Simulation summary

1. an O vacancy with added NH near the interface of orthorhombic Hf0.5Zr0.5O2(100) on amorphous SiO2, 0.3 Å into the orthorhombic Hf0.5Zr0.5O2 from interface 1: TASK (remark: one site in one model; the passivant doesn't stay bonded at the defect; the defect moves or rebonds away from this site; includes a wider rearrangement of the stack; its depth differs with its charge; the same calculation in HSE06 missed its lab check) trap level Et(+5/+4) referenced to EV of orthorhombic Hf0.5Zr0.5O2 1.22 eV, trap level Et(+4/0) referenced to EV of orthorhombic Hf0.5Zr0.5O2 1.19 eV
2. oxygen-vacancy–chlorine complex near the interface of o-Hf0.5Zr0.5O2(100) grown on a-Al2O3, 0.0 Å into the a-Al2O3 from interface 1: TASK (remark: one site in one model; one charge is only metastable; the same calculation in HSE06 missed its lab check) trap level Et(-2/-3) referenced to EV of orthorhombic Hf0.5Zr0.5O2 5.60 eV